PbCl2 (P42/mnm) was studied in LAK, where its m$_h$* (harmonic average over directions) equals 1.451 mₑ.
Within PBE, GeHfO$_8$SiTi (I$\bar{4}$m2, tetragonal) is found to have a theoretical bandgap of 1.11 eV.
Within EAM (force field), AgCo (P3m1, trigonal) is found to have an average volume per atom of 14.3 Å^3/atom.
Within LDA, LiN$_3$Si$_2$ (Cmc2$_1$, orthorhombic) is found to have an average volume per atom of 9.5 Å^3/atom.
CdLiP (F$\bar{4}$3m, cubic) (on the lattice of LiZnP) was studied in HSE06@PBE, where its theoretical minimum direct band gap equals 2.218 eV. Measurements on unstrained CdLiP (half-Heusler, F-43m) find a band gap of 1.3 eV.
Within PBEsol, GeHf$_3$O$_8$ (Pmmm, orthorhombic) is found to have a formation energy per atom of -3.11 eV atom⁻¹.
Within PBE, In7Bi (P-6m2) is found to have a DOS within ~0.2 eV of E$_F$ of 0.516 states/eV per atom.
MgLaScO4 (I4mm) was studied in r2SCAN, where its average volume per atom equals 12.3 Å^3/atom.